Computed values

Compound, System, Method, Remark, Result
free pair of neutral potassium and osmium atoms, lowest electronic state found, scalar-relativistic r²SCAN, -, highest occupied one-electron energy level at an internuclear separation of 0.7 Å -3.90 eV; highest occupied one-electron energy level at an internuclear separation of 0.8 Å -5.27 eV; highest occupied one-electron energy level at an internuclear separation of 0.9 Å -5.92 eV; highest occupied one-electron energy level at an internuclear separation of 1 Å -5.24 eV; highest occupied one-electron energy level at an internuclear separation of 1.1 Å -4.87 eV; highest occupied one-electron energy level at an internuclear separation of 1.2 Å -4.68 eV
W_3 cluster on Si(110):H with each top-layer Si atom bonded to one H, "lowest form found, including any reaction with the surface", r²SCAN+rVV10, "it reacts with the surface, and a lower structure may well be missing", "shortest W-W internuclear distance in the cluster 2.41 angstrom; shortest bond length to surface H 1.72 angstrom; μ_spin(cluster), Hirshfeld 0.9 Bohr magnetons; metal–support adhesion energy of the whole cluster, with the free cluster held in its adsorbed shape (positive if bound) 10.43 eV"
gas-phase abstraction Ir(EtCp)(chd) + H → Ir(cyclo[C(CH2CH2)CHCHCHCH])(chd) + H2, "chd: 1,3-cyclohexadiene", r²SCAN-D4//ωB97X-D3(BJ), the same calculation in ωB97M-V missed its lab check on transition metals' reaction enthalpies, H(products) − H(reactants) at 298 K -27.0 kJ/mol
gaseous Rh(C5Me5)(cod), "name: (1,5-cyclooctadiene)(pentamethylcyclopentadienyl)rhodium", binary-encounter-Bethe (BEB) theory on Hartree-Fock orbitals with an ωB97M-V threshold, not checked against measurements; Hartree-Fock's electronic state may differ from DFT's, peak electron-impact total ionization cross section (TICS) 48.7 Å²; electron impact energy at maximum σ_ion 75 eV
bare RuAl (110) substrate, "surface Al atom (bonded to 6 Ru and 3 Al, and to 2 C and Ru of the adsorbate; 0.1 Å below the adsorbate-free surface's top heavy atom) beside intact adsorbed tricarbonyl(2,3-dimethylbutadiene)ruthenium, coverage 1.00 per nm²", r²SCAN ΔSCF on r²SCAN+rVV10 geometries, "its lab check passed, but had no case like this; at best metastable, as a reacted form is lower", EB(Al 2p3/2) − EB(substrate Al 2p3/2) 0.76 eV; initial-state component of the Al 2p3/2 binding energy shift with respect to the substrate line 0.75 eV; final-state relaxation term in BE(Al 2p3/2) − BE(substrate Al 2p3/2) 0.01 eV
gas-phase reaction Ti(MeCp)F3 → Ti(MeCp)F2 + F, -, r²SCAN-D4//PBE0-D3(BJ), -, DH_298 (bond dissociation enthalpy) 549.6 kJ/mol
amorphous HfO₂ with 6.7 OH/nm², "tetrakis(tert-butoxo)hafnium adsorbed on a full inhibitor layer of acetic acid (bound by AcOH + OH* → C2H3O2* + H2O; 6.7 per nm²), less one molecule per cell,, 1.19 nm² cell", rev-vdW-DF2//r²SCAN+rVV10, not checked against measurements; crowded by its periodic images; includes a rearrangement of the surface; one patch of a glass that a learned potential made, energy change on adsorption of the intact molecule (negative if bound) -0.93 eV
gaseous AlMe(SiH3), name: methyl(silyl)aluminium, ωB97M-V//ωB97X-D3(BJ), -, cation energy change on optimisation from the neutral molecule's geometry -0.87 eV; energy of the optimised anion relative to the vertically formed anion -0.44 eV
a free-standing (001) film of 10 cation layers cut from rutile (P42/mnm) TiO2, "2×2 cell, with 4 H2O taken up on each face per 84 Å² cell", one-shot HSE06 on r²SCAN+rVV10 orbitals and geometries, not checked against measurements; sensitive to the arrangement of H, "ionization potential change ΔI compared with the bare slab (bulk valence band top to vacuum level, both faces averaged) 0.63 eV"
reaction H2* + Br* → HBr* + H* on Si/Ti-terminated C54-TiSi2(131) (axes a < b < c), -, RPBE//rev-vdW-DF2, DFT didn't follow the whole path; the top lies below the separated reactants or products, activation barrier with respect to the separately adsorbed reactants 1.66 eV
"amorphous multicomponent oxide with In, Ga and Zn cations in a mole ratio of 1:1:2", "In atom (bonded to 5 O; to 6 O without the defect; 3.96 Å from the defect) at interstitial H (charge +1; as a hydroxyl; nearest metals Zn at 2.3 Å, In at 2.6 Å, In at 2.8 Å, Ga at 2.8 Å and Zn at 3.3 Å)", LAK on r²SCAN geometries, "such values missed their lab check, which had only other elements; a learned potential made the glass", C_Q (e²qQ/h) of ¹¹⁵In -292 MHz
gas-phase dissociation GeF4(thf) → GeF4 + THF, thf: tetrahydrofuran, ωB97M-V//ωB97X-D3(BJ), not checked against measurements, dissociation energy at 0 K 0.63 eV